First-principles data

formula, case, theory, remark, result
TiF3* on Si/Ti-terminated Ti5Si3(0001), -, r2SCAN+rVV10//rev-vdW-DF2, "the same calculation in rev-vdW-DF2 missed its lab check; run without spin, with rev-vdW-DF2's change with spin added; the program warned about an electronic state", "surface binding energy of the adsorbate, E_b (negative if bound) -3.78 eV; formation energy referenced to solid Ti and gas-phase HF and H2 -7.26 eV"
"HBr/Ge(111):Cl, with each top-layer Ge bonded to a single Cl", "adsorbed without dissociation, 0.80/nm²", rev-vdW-DF2//r2SCAN+rVV10, not checked against measurements, "adsorption energy, negative when adsorption is favourable -0.14 eV"
CH3 adsorbed on Si-terminated tetragonal MoSi2(112) precovered with 16.9 F per nm², 1.24 nm² cell, rev-vdW-DF2, "this method missed its lab check on clean surfaces; the surface itself rearranges; the layer rearranges into a higher form than its reference, and a lower one may exist; the layer has a lower arrangement that the search missed; may include a further rebuilding of the surface", "surface binding energy of the adsorbate, E_b (negative if bound) -1.78 eV; change in adsorption energy relative to the clean surface (positive = weaker binding) 1.06 eV"
"AlEt3 adsorbed on Si(100)-(2×1), with one NH2 and one H on each dimer, and every NH2 on the same side of the row", "adsorbed without dissociation, 0.85/nm²", r2SCAN+rVV10, "not checked against measurements; counts from the monomer, though the vapour can be largely dimers", "adsorption energy, negative when adsorption is favourable -1.49 eV"
Ru(acac)3 adsorbed on Al-terminated RuAl(100) precovered with 1.9 CH3CH(CH2)CH3 per nm², "1.61 nm² cell, acac: acetylacetonate", optB88-vdW//rev-vdW-DF2, the same calculation in rev-vdW-DF2 missed its lab check on clean surfaces, "surface binding energy of the adsorbate, E_b (negative if bound) -4.21 eV; change in adsorption energy relative to the clean surface (positive = weaker binding) -0.36 eV"
"EtOH adsorbed on AlN(0001), with three F for every four top Al atoms", "adsorbed without dissociation, 1.00/nm²", ωB97M-V//r2SCAN+rVV10, not checked against measurements; the slab has an unscreened polarization field; a bond of the surface opens, "adsorption energy, negative when adsorption is favourable -2.52 eV"
SiH3CH3 adsorbed on silicon-terminated NiSi2(111) after deposition of 15.6 at./nm² of silicon, A = 1.15 nm², RPBE//rev-vdW-DF2, the same calculation in rev-vdW-DF2 missed its lab check on clean surfaces, "surface binding energy of the adsorbate, E_b (negative if bound) 0.15 eV; change in adsorption energy relative to the clean surface (positive = weaker binding) 0.01 eV"
BH3 adsorbed on Rh(211) precovered with 1.7 acac per nm², "1.78 nm² cell, acac: acetylacetonate", r2SCAN+rVV10//rev-vdW-DF2, the same calculation in rev-vdW-DF2 missed its lab check on clean surfaces; the slab's lower magnetic state isn't used, "surface binding energy of the adsorbate, E_b (negative if bound) -3.02 eV"